Calculated properties

HSE06 hybrid DFT run on B5P3Sb2 (R3m) finished: computed Eg^dir = 1.897 eV, reciprocal of the direction-averaged inverse hole effective mass = 0.291 m0
r2SCAN meta-GGA run on Rb2K2Sr3CaSb4 (Fmm2) finished: computed Eg^dir = 1.776 eV
HSE06 hybrid DFT run on MgNa2SnTe4 (I-4), cell parameters taken from MgAg2SnTe4 finished: computed Eg^dir = 2.527 eV
HSE06 hybrid DFT run on RaNiBr6 (R-3m) (remark: doubtful) finished: computed Eg^dir = 0.720 eV